First-principles data

We ran LAK on r2SCAN geometries on an O atom (bonded to 1 In and 2 Ga at 1.84 to 2.43 Å) in amorphous indium gallium zinc oxide with an atomic ratio of In:Ga:Zn = 2:3:1 (pristine, quenched model 6) (remark: such values missed their lab check; a learned potential made the glass) and found that its ¹⁷O quadrupolar coupling constant C_Q is 5.71 MHz.